Computed values

Q: What does r²SCAN+rVV10 with HSE06 band edges give for a film of WTe2(001) on FeP2(010) (remark: this method failed a lab check: a barrier's change between two metals on one substrate)?
A: The electron barrier height is 0.364 eV and the hole barrier height is 1.25 eV.

Q: What does r²SCAN+rVV10 with HSE06 band edges give for a film of RhTe(10-11) on MgF2(110) (remark: this method failed a lab check: a barrier's change between two metals on one substrate)?
A: The electron barrier height is 3.30 eV and the hole barrier height is 6.33 eV.

Task: estimate the r²SCAN+rVV10 with HSE06 band edges result for Ag(111) on Li-ended LiAlO2(101) (γ-LiAlO2 structure).
Answer: electron barrier height 3.21 eV

Task: estimate the r²SCAN+rVV10 with HSE06 band edges result for Sr-terminated SrHfO3(101) covered by Ti(0001).
Answer: electron barrier height 1.27 eV